Calculated properties

the aqueous cleavage of the Ge-H bond of Ge(SiH3)3-H (a cluster model of SiGe) by NH2O⁻, 3 further explicit waters, etchant at 1 mol/L, associative path | LC-ωPBE-D3(BJ)/SMD//B3LYP-D4 (remark: this method missed its lab check) | reactant-complex free energy at 25 °C, referenced to the free reactants 30.2 kJ mol⁻¹ | activation free energy from the separated reactants to the first transition state (Ge–O bond formation) at 25 °C 93.3 kJ mol⁻¹ | G_rel of the intermediate (adduct, 25 °C, separated reactants as reference) 88.7 kJ mol⁻¹ | ΔG_TS2 (Ge-H breaking + H transfer, T = 25 °C, relative to the free reactants) 131.6 kJ mol⁻¹ | Gibbs free energy change from the separated reactants to the product complex at 25 °C 51.3 kJ mol⁻¹
the aqueous cleavage of the Ga-N bond of GaCl2(H2O)-NHGa(OH)2(H2O) (a cluster model of GaN) by HF with H3O⁺, 3 further explicit waters, etchant at 1 mol/L, its parts already together, a path on which the metal first binds the new group | LC-ωPBE-D3(BJ)/SMD//B3LYP-D4 (remark: this method missed its lab check; includes the metal's uptake of water; the metal may hold too few waters; forms with a further bridge, which can be much lower, were left out) | reactant-complex free energy at 25 °C, referenced to the free reactants -33.0 kJ mol⁻¹ | activation free energy from the separated reactants to the first transition state (Ga–F bond formation) at 25 °C -14.5 kJ mol⁻¹ | intermediate free energy referenced to the free reactants (bond not yet broken, entering group other than water bonded to the metal, 25 °C) -35.3 kJ mol⁻¹ | Gibbs free energy change ΔG on going from the separated reactants to the second TS (Ga–N scission) at 25 °C 34.6 kJ mol⁻¹ | Gibbs free energy change from the separated reactants to the product complex at 25 °C -57.2 kJ mol⁻¹
Si-O bond hydrolysis of Si(OH)3-OH with H2SO4 assistance in aqueous medium, explicit solvation by 3 extra waters, 1 molar etchant in preassociated form, associative channel | r2SCAN-D4/SMD//B3LYP-D4 (remark: this method missed its lab check) | reactant-complex free energy at 25 °C, referenced to the free reactants 9.7 kJ mol⁻¹ | ΔG of the first intermediate (adduct) vs. separated reactants at 25 °C 49.2 kJ mol⁻¹ | ΔG of the second intermediate vs. separated reactants (adduct, 25 °C) 52.2 kJ mol⁻¹ | Gibbs free energy of TS3 (Si-O bond cleavage) relative to the separated reactants at 25 °C 59.1 kJ mol⁻¹ | Gibbs free energy change from the separated reactants to the product complex at 25 °C 8.6 kJ mol⁻¹
the aqueous cleavage of the Si-C bond of SiF3-CH2CH2SiH3 (a cluster model of SiC or SiCO) by OH⁻, 3 further explicit waters, etchant at 1 mol/L, associative path | ωB97M-V/SMD//B3LYP-D4 (remark: this method missed its lab check) | reactant-complex free energy at 25 °C, referenced to the free reactants 32.3 kJ mol⁻¹ | G_rel of the intermediate (adduct, 25 °C, separated reactants as reference) -52.1 kJ mol⁻¹ | free-energy barrier height of TS2 vs. free reactants (Si–O made, Si–C broken, H transferred), 25 °C 90.2 kJ mol⁻¹ | Gibbs free energy change from the separated reactants to the product complex at 25 °C -156.2 kJ mol⁻¹
HF-mediated In–As bond scission in the InAs model cluster In(OH)2(H2O)-AsH2 in water, no added explicit waters, c(etchant) = 1 mol dm⁻³, path starting with coordination of the new group to the metal | PBE0-D3(BJ)/SMD//B3LYP-D4 (remark: this method missed its lab check; includes the metal's uptake of water; the metal may hold too few waters) | reactant-complex free energy at 25 °C, referenced to the free reactants -34.1 kJ mol⁻¹ | G(TS1) − G(separated reactants), 2 H transfers, 25 °C 56.4 kJ mol⁻¹ | G_rel(INT1), separated-reactant reference, intact bond and no new group other than water on the metal, 25 °C 22.2 kJ mol⁻¹ | ΔG_TS2 (In-F bond forming + H transfer, T = 25 °C, relative to the free reactants) 49.9 kJ mol⁻¹ | free energy of intermediate 2, with the bond unbroken and a new non-aqua ligand on the metal centre, relative to the isolated reactants at 25 °C 14.9 kJ mol⁻¹ | Gibbs free energy change from the separated reactants to the product complex at 25 °C 28.8 kJ mol⁻¹
the aqueous oxidation of the Ge-Si bond of Ge(OH)F2-SiH3 (a cluster model of SiGe) by H2O2, 3 further explicit waters, etchant at 1 mol/L, multistep oxidation | r2SCAN-D4/SMD//B3LYP-D4 (remark: this method missed its lab check) | reactant-complex free energy at 25 °C, referenced to the free reactants 13.6 kJ mol⁻¹ | Gibbs energy of the first intermediate relative to the separated reactants (with the bond broken and nothing in its place, 25 °C) -29.1 kJ/mol | free energy of INT2 (bond broken, no replacement group bound) with respect to the isolated reactants at 25 °C -36.2 kJ mol⁻¹ | Gibbs energy of the third transition state relative to the separated reactants (Si-O forms, Si-O breaks and 2 H transfers, 25 °C) 14.3 kJ/mol | G(Int3) − G(separated reactants), bond broken, nothing in its place, 25 °C -36.1 kJ mol⁻¹ | G(TS4) − G(separated reactants) at 25 °C (TS4 involving 2 H transfers) -38.2 kJ mol⁻¹
aqueous Ge-Si scission with F⁻ as the etching species (Ge(OH)F2-SiH3 cluster for SiGe), 3 extra explicit H2O, [etchant] = 1 M, associative pathway | ωB97M-V/SMD//B3LYP-D4 (remark: this method missed its lab check) | reactant-complex free energy at 25 °C, referenced to the free reactants 15.8 kJ mol⁻¹ | G_rel of the intermediate (adduct, 25 °C, separated reactants as reference) -4.0 kJ mol⁻¹ | Gibbs energy of the second transition state relative to the separated reactants (Ge-O forms, Ge-Si breaks and H transfer, 25 °C) 150.7 kJ/mol | Gibbs free energy change from the separated reactants to the product complex at 25 °C -30.2 kJ mol⁻¹
Si–N bond cleavage by aqueous HF2⁻ in the silicon nitride cluster model Si(NH2)2(OH)-NHSiH3, etchant at 1 mol/L, no additional explicit waters, associative path | ωB97M-V/C-PCM//B3LYP-D4 (remark: this method missed its lab check; with so few waters the separated reactants lie too high, so the etchant seems too reactive) | reactant-complex free energy at 25 °C, referenced to the free reactants 8.7 kJ mol⁻¹ | activation free energy from the separated reactants to the first transition state (Si–F bond formation) at 25 °C 63.4 kJ mol⁻¹ | ΔG of the first intermediate (adduct) vs. separated reactants at 25 °C -8.7 kJ mol⁻¹ | TS2 free energy referenced to the free reactants (H-transfer step, T = 25 °C) 57.7 kJ mol⁻¹ | ΔG of the second intermediate vs. separated reactants (adduct, 25 °C) 22.8 kJ mol⁻¹ | Gibbs free energy change from the separated reactants to the product complex at 25 °C -33.8 kJ mol⁻¹
aqueous oxidation of the Ge-Ge bond of Ge(OGeH3)(GeH3)2-GeH3 (a cluster model of germanium under its native oxide) by HO2⁻, 3 additional explicit water molecules, 1 M etchant, stepwise oxidation | ωB97M-V/SMD//B3LYP-D4 (remark: this method missed its lab check) | reactant-complex free energy at 25 °C, referenced to the free reactants 15.1 kJ mol⁻¹ | G_rel of the intermediate (adduct, 25 °C, separated reactants as reference) 12.8 kJ mol⁻¹ | Gibbs energy at 25 °C of the 2nd TS (forming bond Ge–O, breaking bonds Ge–Ge and O–O) minus that of the separated reactants 80.0 kJ mol⁻¹ | Gibbs free energy change from the separated reactants to the product complex at 25 °C -344.4 kJ mol⁻¹
aqueous Si-N bond scission in Si(NHSiH3)(NH2)2-NHSiH3 (a cluster representing silicon nitride) by H3PO4 in the presence of H3O⁺, explicit solvation by 3 extra waters, 1 molar etchant in preassociated form, associative channel | LC-ωPBE-D3(BJ)/SMD//B3LYP-D4 (remark: this method missed its lab check) | reactant-complex free energy at 25 °C, referenced to the free reactants -30.7 kJ mol⁻¹ | activation free energy from the separated reactants to the first transition state (Si–O bond formation) at 25 °C -16.7 kJ mol⁻¹ | ΔG of the first intermediate (adduct) vs. separated reactants at 25 °C -90.1 kJ mol⁻¹ | TS2 free energy referenced to the free reactants (H-transfer step, T = 25 °C) -66.2 kJ mol⁻¹ | ΔG of the second intermediate vs. separated reactants (adduct, 25 °C) -78.5 kJ mol⁻¹ | TS3 free energy referenced to the free reactants (H transfer, 25 °C) -58.0 kJ mol⁻¹
aqueous Si-N bond scission in Si(OH)3-N(SiH3)2 (a cluster representing silicon nitride) by H3PO4 in the presence of H3O⁺, explicit solvation by 3 extra waters, 1 molar etchant in preassociated form, associative channel | r2SCAN-D4/SMD//B3LYP-D4 (remark: this method missed its lab check) | reactant-complex free energy at 25 °C, referenced to the free reactants 18.5 kJ mol⁻¹ | activation free energy from the separated reactants to the first transition state (Si–O bond formation) at 25 °C 62.1 kJ mol⁻¹ | G_rel of the intermediate (adduct, 25 °C, separated reactants as reference) 31.4 kJ mol⁻¹ | Gibbs free energy change ΔG on going from the separated reactants to the second TS (Si–N scission) at 25 °C 38.2 kJ mol⁻¹ | Gibbs free energy change from the separated reactants to the product complex at 25 °C -15.1 kJ mol⁻¹
aqueous cleavage of the Si-O bond of Si(OH)3-OGe(OH)3 (a cluster model of SiGe's oxide) by two HF, explicit solvation by 3 extra waters, 1 molar etchant in preassociated form, associative channel | PBE0-D3(BJ)/SMD//B3LYP-D4 (remark: this method missed its lab check) | reactant-complex free energy at 25 °C, referenced to the free reactants 17.4 kJ mol⁻¹ | activation free energy from the separated reactants to the first transition state (Si–F bond formation) at 25 °C 51.9 kJ mol⁻¹ | G_rel of the intermediate (adduct, 25 °C, separated reactants as reference) 32.2 kJ mol⁻¹ | ΔG(TS2, Si–O cleavage + H transfer) vs. separated reactants at 25 °C 41.4 kJ mol⁻¹ | Gibbs free energy change from the separated reactants to the product complex at 25 °C -6.6 kJ mol⁻¹
H3PO4-mediated Si–O bond scission in the SiO2 model cluster Si(OH)3-OSiH3 in water, 6 extra explicit H2O, [etchant] = 1 M, associative pathway | ωB97M-V/C-PCM//B3LYP-D4 (remark: this method missed its lab check) | reactant-complex free energy at 25 °C, referenced to the free reactants 19.8 kJ mol⁻¹ | activation free energy from the separated reactants to the first transition state (Si–O bond formation) at 25 °C 66.5 kJ mol⁻¹ | ΔG of the first intermediate (adduct) vs. separated reactants at 25 °C 61.0 kJ mol⁻¹ | Gibbs free energy of TS3 (Si-O bond cleavage) relative to the separated reactants at 25 °C 72.8 kJ mol⁻¹ | Gibbs free energy change from the separated reactants to the product complex at 25 °C 48.3 kJ mol⁻¹
aqueous Ge-Ge bond cleavage of GeH-Ge by HF2⁻, ten-atom germanium cage capped with H, corner site, as on the (111) face (cluster model), microsolvated by 3 additional H2O, c(etchant) = 1 mol/L, direct path without an adduct | PBE0-D3(BJ)/SMD//B3LYP-D4 (remark: this method missed its lab check) | reactant-complex free energy at 25 °C, referenced to the free reactants 24.6 kJ mol⁻¹ | Gibbs free energy of the intermediate (bond cleaved, new group on the central atom) relative to the separated reactants at 25 °C 145.6 kJ mol⁻¹ | TS2 free energy referenced to the free reactants (H-transfer step, T = 25 °C) 149.7 kJ mol⁻¹ | Gibbs free energy change from the separated reactants to the product complex at 25 °C 78.8 kJ mol⁻¹
Sn–O bond scission in aqueous Sn(OH)3-OSn(OH)3, a molecular model of SnO2, by H2O with the aid of NH3, with 3 extra water molecules treated explicitly, 1 mol L⁻¹ etchant, via hydrolysis | r2SCAN-D4/SMD//B3LYP-D4 (remark: this method missed its lab check; includes the metal's uptake of water; the metal may hold too few waters; forms with a further bridge, which can be much lower, were left out) | reactant-complex free energy at 25 °C, referenced to the free reactants -142.8 kJ mol⁻¹ | G(TS) − ΣG(isolated reactants) for Sn–O bond cleavage at 25 °C -94.7 kJ mol⁻¹ | Gibbs free energy change from the separated reactants to the product complex at 25 °C -99.5 kJ mol⁻¹
reaction Si(OH)3-SiH(SiH3)2 + H2O (Si-Si cleavage, aqueous, Si cluster model), 3 additional explicit water molecules, pure water, associative mechanism | PBE0-D3(BJ)/SMD//B3LYP-D4 (remark: this method missed its lab check) | reactant-complex free energy at 25 °C, referenced to the free reactants 4.4 kJ mol⁻¹ | ΔG of the first intermediate (adduct) vs. separated reactants at 25 °C 52.8 kJ mol⁻¹ | free energy of the second transition state (Si–Si bond breaking with hydrogen transfer) with respect to the isolated reactants at 25 °C 79.7 kJ mol⁻¹ | Gibbs energy of the 2nd intermediate with respect to the infinitely separated reactants at 25 °C (bond ruptured, new group attached to the centre) 44.9 kJ mol⁻¹ | Gibbs free energy change from the separated reactants to the product complex at 25 °C -65.1 kJ mol⁻¹